Calculated properties

## GdTl9Te6 (No. 87)
PBE+U results
energy of formation: -0.64 eV per atom

## TaWC2 (R-3m)
LAK results
remark: doubtful: it includes the strain energy of another functional's geometry
energy of formation: -0.14 eV per atom

## NaCuH2O2 (C2)
DFT (r2SCAN) results
remark: doubtful: it includes the strain energy of another functional's geometry
energy of formation: -1.02 eV per atom

## Cs2K3AgO2Te (No. 115)
DFT (r2SCAN) results
energy of formation: -1.12 eV per atom

## ordered Sc0.6In0.4N (No. 139)
DFT (PBEsol) results
energy of formation: -1.17 eV per atom

## ZrTi2VC4 (No. 47)
DFT (PBE) results
energy of formation: -0.73 eV per atom

## Ti2ZrC3 (No. 164)
PET-MAD-S 1.6 (machine-learned potential) results
energy of formation: -1.00 eV per atom

## scrutinyite-type tin dioxide
DFT (PBEsol) results
remark: doubtful: it includes the strain energy of another functional's geometry
energy of formation: -1.76 eV per atom
lab value: SnO2 (rutile, P42/mnm): formation enthalpy = -138.8 kcal/mol

## CdMn6CrO12 (No. 148)
PBE+U results
energy of formation: -1.93 eV per atom

## BaPbO3 (Imma)
AM05 results
energy of formation: -1.74 eV per atom

## ordered Cs0.6Rb0.4Cl (No. 123)
DFT (PBE) results
energy of formation: -1.95 eV per atom

## CdSnSe2 (No. 129)
DFT (LDA) results
energy of formation: -0.15 eV per atom

## Ti4NbN5 (I4/m)
DFT (PBE) results
energy of formation: -1.60 eV per atom

## InSbSeTe2 (No. 160)
PET-OMat-S (machine-learned potential) results
remark: doubtful: it includes the strain energy of another functional's geometry
energy of formation: -0.25 eV per atom

## AlVN2H (No. 187)
DFT (PBE) results
remark: doubtful: it includes the strain energy of another functional's geometry
energy of formation: -0.44 eV per atom

## In2BAlN4 (No. 121)
DFT (PBE) results
energy of formation: -0.28 eV per atom